Simulation summary

| Compound | Space group | System | Functional | Remark | Result |
|---|---|---|---|---|---|
| TiN (100), bare | - | reaction NMe3 → C3H8N* + H* (by C-H scission, with the H going to the surface's N; NMe3 = trimethylamine), 1.16 nm² cell, gas at 10 Pa | transition-state theory on r2SCAN+rVV10 | this method missed its lab check on sticking probabilities; the product can fall back, so it assumes a further step that takes 1 s; with estimated vibrations | log10 of the site-normalised net rate (s⁻¹) at 150 °C, parallel reactions not considered -16.4; log10 of the site-normalised net rate (s⁻¹) at 250 °C, parallel reactions not considered -15.7; log10 of the site-normalised net rate (s⁻¹) at 350 °C, parallel reactions not considered -15.3; log10 of the site-normalised net rate (s⁻¹) at 450 °C, parallel reactions not considered -15.0 |
| scandium trialuminide (Al3Sc) | Pm-3m, No. 221 | free-standing (100) nanofilm (thickness 1.02 nm), 5 atomic layers, both faces Al-terminated, with 6 H atoms/nm² adsorbed in an ordered layer on the top face | r2SCAN | - | separation of atomic planes 1 and 2 from the top after relaxation 2.043 Å; separation of atomic planes 2 and 3 from the top after relaxation 2.037 Å; separation of atomic planes 3 and 4 from the top after relaxation 2.065 Å |
| gaseous GeMe2(NMe2)⁺ | - | cation of: (dimethylamido)dimethylgermanium | ωB97M-V//ωB97X-D3(BJ) | - | spin multiplicity of the ground state 1 |
| ionizing electron–Mo(C2H4)(CO)5 collision in the gas phase that yields the Mo(CO)5 cation, a neutral C2H4 fragment and 2 free electrons | - | - | B2GP-PLYP-D3(BJ)//ωB97X-D3(BJ) | not checked against measurements | 0 K thermochemical threshold energy 9.66 eV |
| the gas-phase reaction Hf(iPr)(OMe)3 → HfH(OMe)3 + propene | - | - | r2SCAN-D4//PBE0-D3(BJ) | not checked against measurements | one-step activation enthalpy at 298 K 135.7 kJ/mol |
| CO2 adsorbed on Mo/N-terminated β-Mo2N(001) | - | - | RPBE//rev-vdW-DF2 | the same calculation in rev-vdW-DF2 missed its lab check | surface binding energy of the adsorbate, Eb (negative if bound) -0.96 eV; formation energy taking H2O(g), CH4(g) and H2(g) as reference states 1.06 eV |
| an isolated pair of neutral Cl and Zr atoms | - | lowest electronic state found, spin-unrestricted | scalar-relativistic r2SCAN | - | ⟨S²⟩ at 0.6 Å 0.75; ⟨S²⟩ at 0.7 Å 0.75; ⟨S²⟩ at 0.8 Å 0.76; ⟨S²⟩ at 0.9 Å 0.75; ⟨S²⟩ at 1 Å 3.76; ⟨S²⟩ at 1.1 Å 0.76 |
| Nb/N co-doped SrHfO3 perovskite (1 Nb replacing Hf and 1 N replacing O per 8 f.u.) | - | lowest arrangement found, stress-free, space group P1, pseudocubic axes a ≤ b ≤ c | r2SCAN+rVV10 | this method missed its lab check; the cell is polar, so this may be a frozen ferroelectric's response | soft-mode wavenumber along a 191 cm⁻¹; soft phonon frequency for polarization along b 202 cm⁻¹; soft-mode frequency along the c axis 209 cm⁻¹; relative contribution of the soft mode to the lattice dielectric constant along a 0.11; fraction of the b-axis ionic permittivity due to the soft mode 0.11; proportion of the ionic dielectric response along c arising from the soft phonon 0.15 |
| ion-pair process e⁻ + InCl3(OH2) → [InCl3]⁻ + [H2O]⁺ + e⁻ (gas phase) | - | - | B2GP-PLYP-D3(BJ)//ωB97X-D3(BJ) | not checked against measurements | 0 K thermochemical threshold energy 10.84 eV |
| β-Si3N4 | P63/m | interstitial Fe, charge 0, spin 1, about S6 symmetry, nucleus: N with 3 Si at 1.74 to 1.75 Å, 2.48 Å from the atom with the most spin, mean of 6 alike | PBEsol on HSE06 geometries | - | ¹⁴N Fermi contact hyperfine constant 2.63 MHz; dipolar hyperfine coupling T of ¹⁴N (A∥ = A_iso + 2T) 0.77 MHz; CQ(¹⁴N) -1.46 MHz; net spin within the atom's Voronoi cell 0.011 electrons |
| monoclinic hafnium(IV) oxide | P2_1/c, No. 14 | F atom occupying an O lattice site next to a Ti atom occupying a Hf lattice site (F_O–Ti_Hf), in its lowest form at each charge | HSE06 | the supercell may bias an open shell's anisotropy; not checked against measurements | change in charged-state formation energy at EF = VBM, q = -1, hydrostatic ΔV/V = -1.5% 64 meV; change in charged-state formation energy at EF = VBM, q = -1, hydrostatic ΔV/V = +1.5% -43 meV; ΔE_form (-2% biaxial strain, (001) plane, q = -1, EF at VBM) 82 meV; ΔE_form (+2% biaxial strain, (001) plane, q = -1, EF at VBM) -102 meV; ΔE^f (q = -1, EF = Ev, σ ∥ [100], ε = -1%) 62 meV; ΔE^f (q = -1, EF = Ev, σ ∥ [100], ε = +1%) -62 meV |
| silanol-terminated SiO2 (α-cristobalite, (101) face) with 4.9 single ≡Si–OH sites per nm² | - | N atom (in C9H22N3, which has no bond to the surface; bonded to 3 C) of reacted N,N'-diisopropyl-N'',N''-dimethylguanidine (turned into C9H22N3 (with H from the slab, with no bond to the surface)), coverage 0.61 per nm² | PBEsol ΔSCF on r2SCAN+rVV10 geometries | not checked against measurements; other products may be lower | core-level N 1s binding-energy shift (relative to N bonded to 3 C in gaseous Hguan) 1.27 eV |
| NH2 adsorbed on the Rh(111) surface precovered with 3.0 × 10^14 CH2CHCH2/cm² | - | 1.01 nm² cell | rev-vdW-DF2 | - | adsorbate net charge from Bader charge analysis -0.27 e; ΔΦ_ads -0.18 eV; highest-frequency harmonic mode of the adsorbate 3407 cm⁻¹ |
| InGaZnO4 | P2/m | Pt on Ga's site, Ga and Zn ordered in rows, charge 0, spin 1/2, about Cs symmetry, nucleus: Ga with 5 O at 1.91 to 2.02 Å, 3.14 Å from the atom with the most spin | DD-PBE0 on HSE06 geometries | the isotropic part lacks core polarization | isotropic hf interaction constant a of ⁶⁹Ga -26.8 MHz; b(⁶⁹Ga) (axial hf term, A∥ = a + 2b) 0.32 MHz |
| neutral Cu atom interacting with a neutral As atom in vacuum | - | lowest electronic state found, relative to the separate atoms | scalar-relativistic CCSD(T) | not checked against measurements | interaction energy at a separation of 2 Å -1.598 eV |
| isolated Mo adatom on Mo(110) with in-surface Zn at a concentration of 1/4 ML | - | - | PBEsol | the same calculation in r2SCAN+rVV10 missed its lab check on metal adatoms; the added element's arrangement is assumed | adsorption energy referenced to the isolated gas-phase atom (negative if bound) -5.807 eV |